Simulation summary

* BaLa2O4 in Fd-3m: r2SCAN+rVV10, with faces that a learned potential relaxed and DFT didn't E_f (5 nm NP, from slabs relaxed by MLIP, not DFT) -3.284 eV atom⁻¹
* CuFeO3 in R-3: r2SCAN+U+rVV10, with faces that a learned potential relaxed and DFT didn't E_f (5 nm NP, from slabs relaxed by MLIP, not DFT) -1.103 eV atom⁻¹
* BaZn(SeO3)2 in P21/c: r2SCAN, with faces that a learned potential relaxed and DFT didn't E_f (5 nm NP, from slabs relaxed by MLIP, not DFT) -1.531 eV atom⁻¹
* Rb2Ta15O32 in R-3: r2SCAN, with faces that a learned potential relaxed and DFT didn't E_f (5 nm NP, from slabs relaxed by MLIP, not DFT) -2.779 eV atom⁻¹